Calculated properties

We ran r2SCAN with HSE06's shift on amorphous La59Hf29Al12 oxide (remark: a learned potential made the glass) and found that its calculated optical gap E_opt from Tauc extrapolation is 5.389 eV and its n at 633 nm is 2.035.
We ran r2SCAN with HSE06's shift on amorphous Hf40Zr36Al24 oxynitride with 8% N (remark: a learned potential made the glass) and found that its calculated optical gap E_opt from Tauc extrapolation is 4.145 eV and its n at 633 nm is 2.108.
We ran r2SCAN with HSE06's shift on non-crystalline Ta2O5-BaO-GeO2 (20.8 mol% BaO and 19.2 mol% GeO2, balance Ta2O5) (remark: a learned potential made the glass) and found that its calculated optical gap E_opt from Tauc extrapolation is 4.734 eV and its n at 633 nm is 1.999.
When non-crystalline Si35Se34Ge31 is calculated with r2SCAN with HSE06's shift (remark: a learned potential made the glass; this method failed a lab check: Tauc gap, between like materials), the calculated optical gap E_opt from Tauc extrapolation is 1.124 eV.
When non-crystalline Se48Te27As14Ge11 is calculated with r2SCAN with HSE06's shift (remark: a learned potential made the glass; this method failed a lab check: Tauc gap, between like materials), the calculated optical gap E_opt from Tauc extrapolation is 1.195 eV.
We ran r2SCAN with HSE06's shift on amorphous Ge50Se31Te19 (remark: a learned potential made the glass; this method failed a lab check: Tauc gap, between like materials) and found that its calculated optical gap E_opt from Tauc extrapolation is 0.619 eV.
We ran r2SCAN with HSE06's shift on non-crystalline Y2O3-HfO2-Al2O3-Ta2O5 (42.5 mol% HfO2, 9.4 mol% Al2O3 and 3.9 mol% Ta2O5, balance Y2O3) (remark: a learned potential made the glass) and found that its calculated optical gap E_opt from Tauc extrapolation is 5.305 eV and its n at 633 nm is 1.993.
When non-crystalline SnO2-Al2O3-GeO2 (18.1 mol% GeO2 and 13 mol% Al2O3, balance SnO2) is calculated with r2SCAN with HSE06's shift (remark: a learned potential made the glass), the calculated optical gap E_opt from Tauc extrapolation is 2.665 eV and the n at 633 nm is 1.978.